DFT results

* cubic Pd3CrSe4 (P-43m): r²SCAN formation energy per atom -0.30 eV atom⁻¹
* InV2O6 (C2): r2SCAN+U formation energy per atom -2.24 eV atom⁻¹
* orthorhombic Sc12FeAl3 (Cmmm): r²SCAN formation energy per atom -0.16 eV atom⁻¹
* triclinic KCu2InCl8 (P-1): r2SCAN+rVV10 formation energy per atom -1.24 eV atom⁻¹
* tetragonal Sr2CaCu2 (P4/mbm): r²SCAN formation energy per atom 0.00 eV atom⁻¹
* FeNi2 (Cmcm): r²SCAN formation energy per atom 0.02 eV atom⁻¹
* monoclinic MgSnF4 (C2): r2SCAN+rVV10 formation energy per atom -3.11 eV atom⁻¹
* orthorhombic K(NH3)2NH2 (C222_1): r2SCAN+rVV10 formation energy per atom -0.40 eV atom⁻¹
* tetragonal Sr3Mg2 (P4/mmm): r²SCAN formation energy per atom -0.03 eV atom⁻¹
* orthorhombic Zr2MnNi2 (Immm): r²SCAN formation energy per atom -0.34 eV atom⁻¹
* rhombohedral Mn4Co8GaSi3 (R-3m): r²SCAN formation energy per atom -0.43 eV atom⁻¹
* triclinic C20H16Br2 (P-1): r2SCAN+rVV10 formation energy per atom -0.01 eV atom⁻¹